ZrBaSe3 in Pnma
functional: HSE06
theoretical minimum direct band gap: 0.96 eV
theoretical Eg^SOC: 0.90 eV

SnCuTb3S7 in P63
functional: HSE06
remark: 4f levels left out
theoretical minimum direct band gap: 2.56 eV
theoretical Eg^SOC: 2.54 eV
theoretical minimum direct band gap with spin-orbit coupling: 2.54 eV

Cs2KMo3F12 in R-3m
functional: HSE06
theoretical minimum direct band gap: 3.32 eV

V2Ni3Se8 in Pbam
functional: HSE06
theoretical minimum direct band gap: 0.80 eV
theoretical Eg^SOC: 0.61 eV

ScCeCl5 in P21/m
functional: r²SCAN+U
theoretical minimum direct band gap: 0.43 eV

Cs2NaAmI6 in Fm-3m
functional: HSE06
theoretical minimum direct band gap: 1.81 eV

CaSrAs2 in P-62m
functional: HSE06
theoretical minimum direct band gap: 1.51 eV
theoretical Eg^SOC: 0.59 eV

Li2BaP4 in Fddd
functional: HSE06
theoretical minimum direct band gap: 0.85 eV
theoretical Eg^SOC: 0.37 eV
theoretical minimum direct band gap with spin-orbit coupling: 0.85 eV